Simulation summary

Crystal	Space group	System	Method	Mean atomic volume [Å³/atom]
K6ZnS4	P63mc, No. 186	+0.75% axial strain in the [11-20] direction	MACE-MPA-0 (machine-learned potential)	29.7